Formula & Symmetry & Case & Method & Vacuum work function [eV] \\
\hline
BaInP & P4/nmm & (100) surface, 11.3 Å film & HSEsol+SOC & 3.4 \\
Ta$_4$Co$_5$ (100) & No. 139 & 8.0 Å thick film & PBEsol & 4.1 \\
WCo2Ni & - & (100) film, about 9 Å thick ({110} on the underlying tetragonal axes) & GAM & 4.6 \\
Ta$_3$Mo$_2$Rh (010) & No. 65 & 6.7 Å thick film & r2SCAN & 4.7 \\
TaNb$_2$Mo$_5$ (100) & No. 139 & 4.5 Å thick film & HSE06 & 4.5 \\
Ca$_3$Mg$_4$ (0001) & No. 176 & 13.6 Å thick film & HSE06 & 3.2 \\
WCr$_4$ (110) & No. 87 & 13.7 Å thick film & PBEsol & 3.9 \\
La3Ni7Cu2 & C2/m & (100) surface, 4.1 Å film & r2SCAN & 3.4 \\